DFT results

| Formula | Symmetry | Method | Heat of formation [eV per atom] |
|---|---|---|---|
| CoIn₂TiO₆ | R3 | PBEsol | -1.85 |
| Mo₂Rh₃ | I4/mmm | PBEsol | 0.07 |